diamond (carbon), substitutional Mg dopant (Mg_C), charge q = 0, 2S = 2, n_def = 1×10²⁰ cm⁻³
functional: r²SCAN + T-matrix and Boltzmann transport
remark: this method missed its lab check; leaves out scattering by the defect's spin or reorientation; rough, as its spin state depends on the k-points; rough, as a distortion around the defect is nearly unstable; sensitive to a small gap between the defect's levels
reduction of the lattice thermal conductivity at 300 K: 88 %
added thermal resistivity at 300 K: 3.3 m K/kW

wurtzite ZnO in P63mc, Pb on Zn's site, neutral, 1e20 defects/cm³, averaged over directions
functional: HSE06 (partly with r²SCAN force constants) + T-matrix and Boltzmann transport
remark: the same calculation in r2SCAN missed its lab check
reduction of the lattice thermal conductivity at 300 K: 50 %
added thermal resistivity at 300 K: 19 m K/kW

zinc-blende boron arsenide, Ti at the B position (Ti_B), Q = -1 e, N_unpaired = 2, Ti shifted off the lattice site (quasi-interstitial with adjacent vacancy), free-carrier scattering omitted, N_defect = 1 x 10^20 cm^-3
functional: HSE06 (partly with r²SCAN force constants) + T-matrix and Boltzmann transport
remark: the same calculation in r2SCAN missed its lab check on dopants that give free carriers; leaves out scattering by the defect's spin or reorientation; from a small supercell, whose images affect the defect strongly
reduction of the lattice thermal conductivity at 300 K: 94 %
added thermal resistivity at 300 K: 9.5 m K/kW

aluminum arsenide, Ni at the Al position (Ni_Al), charge q = 0, 2S = 3, n_def = 1×10²⁰ cm⁻³
functional: HSE06 (partly with r²SCAN force constants) + T-matrix and Boltzmann transport
remark: the same calculation in r2SCAN missed its lab check; leaves out scattering by the defect's spin or reorientation
reduction of the lattice thermal conductivity at 300 K: 53 %
added thermal resistivity at 300 K: 11 m K/kW

germanium, substitutional Te dopant (Te_Ge), q = +1, 1 unpaired spin, defect density 1e20 cm⁻³, without phonon-carrier scattering
functional: r²SCAN + T-matrix and Boltzmann transport
remark: this method missed its lab check on dopants that give free carriers; leaves out scattering by the defect's spin or reorientation; sensitive to a small gap between the defect's levels
reduction of the lattice thermal conductivity at 300 K: 37 %
added thermal resistivity at 300 K: 9.9 m K/kW

beta-gallia in #12, vanadium at the Ga position, direction-averaged, octahedral Ga position, defect charge +2, N_defect = 1 x 10^20 cm^-3, carrier scattering of phonons omitted
functional: PBEsol (partly with r²SCAN force constants) + T-matrix and Boltzmann transport
remark: the same calculation in r2SCAN missed its lab check on dopants that give free carriers; the defect's scattering is probably a little low; the change in the bonds probably reaches beyond the atoms calculated; probably a little high, from the phonon mesh
reduction of the lattice thermal conductivity at 300 K: 20 %
added thermal resistivity at 300 K: 15 m K/kW

ZnTe in F-43m, B on Zn's site, charge +1, no free-carrier scattering, 1e20 defects/cm³
functional: PBEsol (partly with r²SCAN force constants) + T-matrix and Boltzmann transport
remark: the same calculation in r2SCAN missed its lab check on dopants that give free carriers; the defect's scattering is probably a little low
reduction of the lattice thermal conductivity at 300 K: 23 %
added thermal resistivity at 300 K: 14 m K/kW

indium(III) phosphide, interstitial Au atom (Au_i), [defect] = 1×10²⁰ cm⁻³, q = +1, ignoring scattering from mobile carriers
functional: r²SCAN + T-matrix and Boltzmann transport
remark: this method missed its lab check on dopants that give free carriers; the defect's scattering is probably a little low
reduction of the lattice thermal conductivity at 300 K: 76 %
added thermal resistivity at 300 K: 49 m K/kW

magnesia, interstitial Fe atom (Fe_i), charge state +3, 5 unpaired electrons, free-carrier scattering neglected, defect concentration 1 × 10²⁰ cm⁻³
functional: HSE06 (partly with r²SCAN force constants) + T-matrix and Boltzmann transport
remark: the same calculation in r2SCAN missed its lab check on dopants that give free carriers; the defect's scattering is probably a little low; leaves out scattering by the defect's spin or reorientation
reduction of the lattice thermal conductivity at 300 K: 46 %
added thermal resistivity at 300 K: 16 m K/kW

c-boron nitride, interstitial Ti atom (Ti_i), with 1 × 10²⁰ cm⁻³ of charge-neutral defects
functional: HSE06 (partly with r²SCAN force constants) + T-matrix and Boltzmann transport
remark: the same calculation in r2SCAN missed its lab check; from a small supercell, whose images affect the defect strongly
reduction of the lattice thermal conductivity at 300 K: 68 %
added thermal resistivity at 300 K: 2.3 m K/kW

indium(III) arsenide, Gd at the In position (Gd_In), with 1 × 10²⁰ cm⁻³ of charge-neutral defects
functional: HSE06 (partly with r²SCAN force constants) + T-matrix and Boltzmann transport
remark: the same calculation in r2SCAN missed its lab check
reduction of the lattice thermal conductivity at 300 K: 50 %
added thermal resistivity at 300 K: 36 m K/kW

wurtzite beryllia in #186, Ga at the Be position (Ga_Be), charge state -1, free-carrier scattering neglected, defect concentration 1 × 10²⁰ cm⁻³, directionally averaged
functional: HSE06 (partly with r²SCAN force constants) + T-matrix and Boltzmann transport
remark: the same calculation in r2SCAN missed its lab check on dopants that give free carriers; the defect's scattering is probably a little low
reduction of the lattice thermal conductivity at 300 K: 70 %
added thermal resistivity at 300 K: 6.1 m K/kW

rutile stannic oxide, Ga at the Sn position (Ga_Sn), charge state +1, free-carrier scattering neglected, defect concentration 1 × 10²⁰ cm⁻³, directionally averaged
functional: PBEsol (partly with r²SCAN force constants) + T-matrix and Boltzmann transport
remark: the same calculation in r2SCAN missed its lab check on dopants that give free carriers; the defect's scattering is probably a little low
reduction of the lattice thermal conductivity at 300 K: 32 %
added thermal resistivity at 300 K: 13 m K/kW

bixbyite indium sesquioxide, Ba at the In position (Ba_In), indium site of S6 point symmetry, charge q = -1, scattering from mobile carriers omitted, [defect] = 1 × 10²⁶ m⁻³
functional: HSE06 (partly with r²SCAN force constants) + T-matrix and Boltzmann transport
remark: the same calculation in r2SCAN missed its lab check on dopants that give free carriers; the defect's scattering is probably a little low; rough, as an atom is too loosely held to be harmonic
reduction of the lattice thermal conductivity at 300 K: 20 %
added thermal resistivity at 300 K: 19 m K/kW

4H-SiC in P63mc, interstitial N, 4H polytype, charge -1, no free-carrier scattering, 1e20 defects/cm³, averaged over directions
functional: r²SCAN + T-matrix and Boltzmann transport
remark: this method missed its lab check on dopants that give free carriers; the defect's scattering is probably a little low
reduction of the lattice thermal conductivity at 300 K: 56 %
added thermal resistivity at 300 K: 3.0 m K/kW